DFT results

Crystal & Space group & Case & Functional & Remark & Result \\
\hline
GeAsSe & #52 & H_Se & r²SCAN+rVV10 with HSE06 band edges & this method missed its lab check on levels & zero phonon line (hole capture at charge -1) 1.26 eV; relaxation energy (hole capture at charge -1) 0.25 eV; mean phonon energy (hole capture at charge -1) 37 meV; classical barrier to nonradiative capture (hole capture at charge -1) 1.03 eV; emission width at 300 K (hole capture at charge -1) 0.29 eV \\
c-boron nitride & - & Cl_N & HSE06 & - & zero phonon line (hole capture at charge +1) 4.51 eV; relaxation energy (hole capture at charge +1) 1.01 eV; mean phonon energy (hole capture at charge +1) 107 meV; lower bound on the Huang Rhys factor (hole capture at charge +1) 9.4; classical barrier to nonradiative capture (hole capture at charge +1) 3.05 eV; emission peak if radiative (hole capture at charge +1) 3.50 eV \\
3C-carborundum & - & Re_C & HSE06 & - & zero phonon line (electron capture at charge +2) 1.50 eV; relaxation energy (electron capture at charge +2) 0.30 eV; mean phonon energy (electron capture at charge +2) 74 meV; lower bound on the Huang Rhys factor (electron capture at charge +2) 4.1; classical barrier to nonradiative capture (electron capture at charge +2) 1.19 eV; emission peak if radiative (electron capture at charge +2) 1.20 eV \\
tetragonal perovskite barium metatitanate & - & Si_O, lattice site of multiplicity 1 and Wyckoff letter b, bonded to 2 Ti, bond lengths averaging 2.05 Å & r²SCAN with HSE06 band edges & the perfect host is probably unstable at 0 K & zero phonon line (hole capture at charge +2) 2.72 eV; relaxation energy (hole capture at charge +2) 0.59 eV; mean phonon energy (hole capture at charge +2) 80 meV; lower bound on the Huang Rhys factor (hole capture at charge +2) 7.4; classical barrier to nonradiative capture (hole capture at charge +2) 1.91 eV; emission width at 300 K (hole capture at charge +2) 0.54 eV \\
β-Si3N4 & P63/m & Au on Si's site & HSE06 & - & zero phonon line (hole capture at charge -3) 3.35 eV; relaxation energy (hole capture at charge -3) 1.00 eV; mean phonon energy (hole capture at charge -3) 64 meV; classical barrier to nonradiative capture (hole capture at charge -3) 1.38 eV; emission peak if radiative (hole capture at charge -3) 2.35 eV; emission width at 300 K (hole capture at charge -3) 0.65 eV \\
monoclinic gallium sesquioxide & - & Mo_Ga, Wyckoff position 4i, 4-fold coordinated by O, average bond length 1.85 Å & DD-RSH-CAM & - & zero phonon line (electron capture at charge +3) 3.21 eV; relaxation energy (electron capture at charge +3) 1.23 eV; mean phonon energy (electron capture at charge +3) 95 meV; lower bound on the Huang Rhys factor (electron capture at charge +3) 12.9; classical barrier to nonradiative capture (electron capture at charge +3) 0.81 eV; emission peak if radiative (electron capture at charge +3) 1.99 eV \\
cubic cadmium monosulfide & #216 & Pᵢ & r²SCAN with HSE06 band edges & a lower state may be missing; a charge may not be stable & zero phonon line (electron capture at charge +2) 1.24 eV; relaxation energy (electron capture at charge +2) 0.75 eV; emission width at 300 K (electron capture at charge +2) 0.48 eV \\
tetraboron carbide & #8 & H_C, site 2a, first coordination shell 4 × B, average site–B distance 1.56 Å & r²SCAN with HSE06 band edges & this method missed its lab check on levels & zero phonon line (electron capture at charge 0) 2.69 eV; relaxation energy (electron capture at charge 0) 0.54 eV; mean phonon energy (electron capture at charge 0) 86 meV; lower bound on the Huang Rhys factor (electron capture at charge 0) 6.3; classical barrier to nonradiative capture (electron capture at charge 0) 2.12 eV; emission width at 300 K (electron capture at charge 0) 0.53 eV \\
α-tellurium(IV) oxide & - & H_O & r²SCAN with HSE06 band edges & this method missed its lab check on levels & zero phonon line (hole capture at charge -1) 2.70 eV; relaxation energy (hole capture at charge -1) 1.06 eV; mean phonon energy (hole capture at charge -1) 61 meV; classical barrier to nonradiative capture (hole capture at charge -1) 0.63 eV; emission width at 300 K (hole capture at charge -1) 0.66 eV \\
ordered In₀.₁₂₅Al₀.₈₇₅N & #8 & Niᵢ, chemically ordered alloy & HSE06 & a lower state may be missing; this method missed its lab check on levels & zero phonon line (electron capture at charge +2) 2.71 eV; relaxation energy (electron capture at charge +2) 1.06 eV; mean phonon energy (electron capture at charge +2) 63 meV; classical barrier to nonradiative capture (electron capture at charge +2) 0.64 eV; emission peak if radiative (electron capture at charge +2) 1.65 eV; emission width at 300 K (electron capture at charge +2) 0.67 eV \\
anosovite-type tritantalum pentanitride & - & Mo_Ta, site 8f (6 × N, mean bond length 2.09 Å) & DD-RSH-CAM & - & zero phonon line (hole capture at charge 0) 1.67 eV; relaxation energy (hole capture at charge 0) 0.63 eV; mean phonon energy (hole capture at charge 0) 68 meV; lower bound on the Huang Rhys factor (hole capture at charge 0) 9.4; classical barrier to nonradiative capture (hole capture at charge 0) 0.42 eV; emission peak if radiative (hole capture at charge 0) 1.03 eV \\
rutile tin(IV) oxide & #136 & Mo_Sn & DD-RSH-CAM & - & zero phonon line (electron capture at charge +2) 2.33 eV; relaxation energy (electron capture at charge +2) 0.90 eV; mean phonon energy (electron capture at charge +2) 84 meV; lower bound on the Huang Rhys factor (electron capture at charge +2) 10.8; classical barrier to nonradiative capture (electron capture at charge +2) 0.57 eV; emission peak if radiative (electron capture at charge +2) 1.43 eV \\
cubic boron monoarsenide & - & Ni_B & HSE06 & this method missed its lab check on levels & zero phonon line (electron capture at charge 0) 1.21 eV; relaxation energy (electron capture at charge 0) 0.16 eV; mean phonon energy (electron capture at charge 0) 67 meV; lower bound on the Huang Rhys factor (electron capture at charge 0) 2.4; classical barrier to nonradiative capture (electron capture at charge 0) 1.74 eV; emission peak if radiative (electron capture at charge 0) 1.05 eV \\
ordered Hf₀.₅Zr₀.₅O₂ & #4 & Bi_Zr, chemically ordered alloy & r²SCAN with HSE06 band edges & this method missed its lab check on levels & zero phonon line (electron capture at charge +1) 3.76 eV; relaxation energy (electron capture at charge +1) 0.97 eV; mean phonon energy (electron capture at charge +1) 75 meV; lower bound on the Huang Rhys factor (electron capture at charge +1) 13.0; classical barrier to nonradiative capture (electron capture at charge +1) 2.01 eV; emission width at 300 K (electron capture at charge +1) 0.67 eV \\
tungstenite (tungsten(IV) sulfide) & #194 & Rh_W & r²SCAN+rVV10 with HSE06 band edges & - & zero phonon line (hole capture at charge -1) 0.79 eV; relaxation energy (hole capture at charge -1) 0.11 eV; mean phonon energy (hole capture at charge -1) 21 meV; lower bound on the Huang Rhys factor (hole capture at charge -1) 5.4; classical barrier to nonradiative capture (hole capture at charge -1) 1.01 eV; emission width at 300 K (hole capture at charge -1) 0.19 eV \\
α-aluminum(III) oxide & #167 & Pᵢ & r²SCAN with HSE06 band edges & a lower state may be missing; not converged with the cell's size; an unsure finite-size correction & zero phonon line (electron capture at charge +4) 5.83 eV; relaxation energy (electron capture at charge +4) 2.65 eV; mean phonon energy (electron capture at charge +4) 79 meV; classical barrier to nonradiative capture (electron capture at charge +4) 0.96 eV; emission width at 300 K (electron capture at charge +4) 1.13 eV \\
diamond cubic elemental silicon & - & Rh_Si & HSE06 & - & zero phonon line (electron capture at charge +1) 0.60 eV \\
hexagonal gallium mononitride & - & Ir_Ga & DD-RSH-CAM & - & zero phonon line (electron capture at charge +2) 1.96 eV; relaxation energy (electron capture at charge +2) 0.66 eV; mean phonon energy (electron capture at charge +2) 81 meV; lower bound on the Huang Rhys factor (electron capture at charge +2) 8.2; classical barrier to nonradiative capture (electron capture at charge +2) 0.63 eV; emission peak if radiative (electron capture at charge +2) 1.30 eV \\
3R-indium(II) selenide & - & N_Se, site 3a, first coordination shell 3 × In, average site–In distance 2.65 Å & HSE06 & not checked against measurements & zero phonon line (electron capture at charge 0) 0.86 eV; relaxation energy (electron capture at charge 0) 0.17 eV; mean phonon energy (electron capture at charge 0) 22 meV; lower bound on the Huang Rhys factor (electron capture at charge 0) 7.7; classical barrier to nonradiative capture (electron capture at charge 0) 0.69 eV; emission peak if radiative (electron capture at charge 0) 0.69 eV \\
disilicon dinitride oxide & #36 & F_N & r²SCAN with HSE06 band edges & - & zero phonon line (electron capture at charge +2) 3.78 eV; relaxation energy (electron capture at charge +2) 2.55 eV; mean phonon energy (electron capture at charge +2) 37 meV; lower bound on the Huang Rhys factor (electron capture at charge +2) 69.2; classical barrier to nonradiative capture (electron capture at charge +2) 0.15 eV; emission width at 300 K (electron capture at charge +2) 0.92 eV \\
c-diindium trioxide & - & Moᵢ & r²SCAN with HSE06 band edges & a lower state may be missing; an unsure finite-size correction & zero phonon line (hole capture at charge +3) 1.43 eV; relaxation energy (hole capture at charge +3) 0.90 eV; mean phonon energy (hole capture at charge +3) 57 meV; lower bound on the Huang Rhys factor (hole capture at charge +3) 15.7; classical barrier to nonradiative capture (hole capture at charge +3) 0.08 eV \\
diamond-cubic Ge & Fd-3m & Au on Ge's site & r²SCAN with HSE06 band edges & an unsure finite-size correction; this method missed its lab check on levels & zero phonon line (electron capture at charge 0) 0.40 eV \\
cristobalite-like GeSe2 & I-42d & vanadium (V, which isn't a vacancy) on Ge's site & r²SCAN+rVV10 with HSE06 band edges & this method missed its lab check on levels & zero phonon line (hole capture at charge -1) 1.33 eV; relaxation energy (hole capture at charge -1) 0.26 eV; mean phonon energy (hole capture at charge -1) 24 meV; lower bound on the Huang Rhys factor (hole capture at charge -1) 10.7; classical barrier to nonradiative capture (hole capture at charge -1) 1.13 eV; emission width at 300 K (hole capture at charge -1) 0.28 eV \\
monoclinic diarsenic triselenide & - & Hf_As, Wyckoff position 4e, coordinated by 3 Se at 2.42 Å on average & r²SCAN+rVV10 with HSE06 band edges & this method missed its lab check on levels & zero phonon line (hole capture at charge 0) 1.27 eV \\
ferroelectric lithium metatantalate & - & Asᵢ & r²SCAN with HSE06 band edges & a lower state may be missing; an unsure finite-size correction & zero phonon line (hole capture at charge +4) 2.93 eV; relaxation energy (hole capture at charge +4) 1.51 eV; emission width at 300 K (hole capture at charge +4) 0.83 eV \\
3R-moly disulfide & #160 & Co_Mo & DD-RSH-CAM & this method missed its lab check on levels & zero phonon line (hole capture at charge -2) 0.84 eV; relaxation energy (hole capture at charge -2) 0.07 eV; emission peak if radiative (hole capture at charge -2) 0.77 eV; emission width at 300 K (hole capture at charge -2) 0.14 eV \\
rutile titanium(IV) oxide & - & H_O & HSE06 & this method missed its lab check on levels & zero phonon line (hole capture at charge 0) 3.11 eV; relaxation energy (hole capture at charge 0) 0.95 eV; mean phonon energy (hole capture at charge 0) 85 meV; lower bound on the Huang Rhys factor (hole capture at charge 0) 11.2; classical barrier to nonradiative capture (hole capture at charge 0) 1.24 eV; emission peak if radiative (hole capture at charge 0) 2.17 eV \\
silicon carbodiimide nitride & #41 & Asᵢ & DD-RSH-CAM & a lower state may be missing; this method missed its lab check on levels & zero phonon line (hole capture at charge -1) 4.01 eV; relaxation energy (hole capture at charge -1) 1.46 eV; mean phonon energy (hole capture at charge -1) 87 meV; classical barrier to nonradiative capture (hole capture at charge -1) 1.10 eV; emission peak if radiative (hole capture at charge -1) 2.54 eV; emission width at 300 K (hole capture at charge -1) 0.87 eV \\
FeSi-type RuSi & P213 & interstitial Fe & HSE06 & an unsure finite-size correction; a lower state may be missing; this method missed its lab check on levels & zero phonon line (electron capture at charge +1) 0.43 eV; relaxation energy (electron capture at charge +1) 0.09 eV; emission peak if radiative (electron capture at charge +1) 0.34 eV; emission width at 300 K (electron capture at charge +1) 0.16 eV \\
monoclinic zirconium(IV) oxide & - & F_O, at the 4e position, surrounded by 3 zirconium and 1 oxygen atoms averaging 2.21 Å away & r²SCAN with HSE06 band edges + a polaron self-interaction correction & this method missed its lab check on levels & zero phonon line (hole capture at charge 0) 4.80 eV; relaxation energy (hole capture at charge 0) 0.70 eV; mean phonon energy (hole capture at charge 0) 69 meV; lower bound on the Huang Rhys factor (hole capture at charge 0) 10.1; classical barrier to nonradiative capture (hole capture at charge 0) 6.01 eV; emission width at 300 K (hole capture at charge 0) 0.56 eV \\
quartz-type germanium(IV) oxide & - & Fᵢ & HSE06 & a lower state may be missing; this method missed its lab check on levels & zero phonon line (electron capture at charge 0) 3.66 eV; relaxation energy (electron capture at charge 0) 2.18 eV; emission peak if radiative (electron capture at charge 0) 1.48 eV; emission width at 300 K (electron capture at charge 0) 0.94 eV \\
rhombohedral yttrium oxide fluoride & - & S_F & r²SCAN with HSE06 band edges & this method missed its lab check on levels & zero phonon line (electron capture at charge 0) 4.50 eV; relaxation energy (electron capture at charge 0) 1.19 eV; mean phonon energy (electron capture at charge 0) 52 meV; lower bound on the Huang Rhys factor (electron capture at charge 0) 23.0; classical barrier to nonradiative capture (electron capture at charge 0) 2.29 eV; emission width at 300 K (electron capture at charge 0) 0.67 eV \\